Calculated properties

formula  symmetry  functional  number of 4d electrons per silver atom in filled states  occupied Ag 4d band center relative to the valence band maximum [eV]  number of 3d electrons per vanadium atom in filled states  occupied V 3d band center relative to the valence band maximum [eV]  number of 2p electrons per oxygen atom in filled states  occupied O 2p band center relative to the valence band maximum [eV]
orthorhombic Ag5VO4F2  Amm2  r²SCAN  9.9  -2.16  3.0  -4.22  4.9  -3.71